Calculated properties

According to GGA-PBEsol, CoNiAl2 [P4/mmm] (-3.6% biaxial strain in the (110) plane) has a net magnetization of 0.0 μB per atom.

At the r²SCAN level, GaNiBaF$_7$ [C2/c] shows a net magnetization of 0.2 μB per atom.

According to revPBE, Mn2PCl [P3m1] (spins alternating (0001) planes) has a net magnetization of 0.5 μB per atom.

At the optB88-vdW level, MnFe3 [P4/mmm] (+3% biaxial strain in the (100) plane) shows a net magnetization of 1.8 μB per atom.